Computed values

## Rb7LiHf22Te48 (space group P1)
r2SCAN+rVV10 results
B_0: 27 GPa

## PbO (space group Pcca)
r2SCAN+rVV10 results
B_0: 32 GPa
experiment: PbO (phase not stated): bulk modulus = 23.1 GPa

## Gd16MnSi7O40 (space group P1)
r²SCAN results
B_0: 136 GPa

## Ni2Sc2O7 (space group Fd-3m)
r²SCAN results
B_0: 233 GPa

## NbS4V2 (space group P21/m, no. 11)
r²SCAN results
B_0: 67 GPa

## Ag3PTe4 (space group Pmn21, no. 31)
r2SCAN+rVV10 results
B_0: 41 GPa

## As25Ga27N2 (space group P1, no. 1)
r²SCAN results
B_0: 76 GPa

## Co2Li2NaSc4W5 (space group P4/mmm, no. 123)
r²SCAN results
B_0: 59 GPa

## Cs2F4Sn (space group Pnma, no. 62)
r²SCAN results
B_0: 19 GPa

## MgPtRuTi (space group F-43m, no. 216)
r²SCAN results
B_0: 188 GPa

## N2NaTa (space group I-42d, no. 122)
r²SCAN results
B_0: 72 GPa

## Au5Cu2Pt (space group P4/mmm, no. 123)
r²SCAN results
B_0: 170 GPa

## AgB2LiS4 (space group I-4, no. 82)
r²SCAN results
B_0: 86 GPa

## Ru3GaGe2 (space group P212121)
r²SCAN results
B_0: 199 GPa

## Eu2MoO6 (space group C2/c, no. 15)
r²SCAN results
B_0: 110 GPa

## Dy15O25Tl (space group P1, no. 1)
r²SCAN results
B_0: 148 GPa

## Mg2Si (space group Pnma)
r²SCAN results
B_0: 60 GPa
experiment: Mg2Si (Fm-3m): bulk modulus = 57 GPa

## B5NaZr2 (space group R-3m, no. 166)
r2SCAN+rVV10 results
B_0: 105 GPa

## Zr3Al2Si (space group Fddd)
r²SCAN results
B_0: 123 GPa

## AlB2-type B2Ti
GGA-PBEsol results
B_0: 266 GPa
experiment: bulk modulus = 252 GPa (hexagonal, from single-crystal elastic constants)

## Os5Si4 (space group R-3m)
r²SCAN results
B_0: 274 GPa

## Au3Sb4Sm3 (space group I-43d, no. 220)
r²SCAN results
B_0: 85 GPa

## Co3Ge3IrSb6Se3 (space group R-3, no. 148)
r2SCAN+rVV10 results
B_0: 93 GPa

## N7RbSc3Ti3 (space group R3m, no. 160)
r²SCAN results
B_0: 191 GPa

## Cs2IO12Ta3 (space group P4332, no. 212)
r²SCAN results
B_0: 123 GPa

## H6N4O13 (space group C2, no. 5)
r2SCAN+rVV10 results
B_0: 11 GPa

## Co2Mg3Mn2O8 (space group C2/m, no. 12)
r2SCAN+U results
B_0: 156 GPa

## AlAsRu2 (space group P21, no. 4)
r²SCAN results
B_0: 188 GPa

## GeS (space group P42/n, no. 86)
r2SCAN+rVV10 results
B_0: 23 GPa
experiment: GeS (alpha-SnS type, Pnma): bulk modulus = 40.7 GPa

## GeOs4SnTi2 (space group P4/mmm, no. 123)
r²SCAN results
B_0: 265 GPa

## AcZrO2N (space group Pna21)
r²SCAN results
B_0: 170 GPa

## HfKN4Ta2 (space group P-3m1, no. 164)
GGA-PBEsol results
B_0: 197 GPa